ZnInGaO4 [R3m], ordered model
functional: r2SCAN
nearest-neighbor Zn–O distance: 1.97 Å
spring constant for stretching between zinc and the closest oxygen atom: 5.5 eV/Å²
Zn–O distance (2nd to 4th nearest O atoms): 2.00 Å
radial force constant kr between Zn and each of the 2nd to 4th closest neighbouring O atoms: 4.9 eV/Å²
Zn–O distance (5th nearest O atom): 2.52 Å
bond-stretching force constant k between Zn and its 5th closest O atom: -0.7 eV/Å²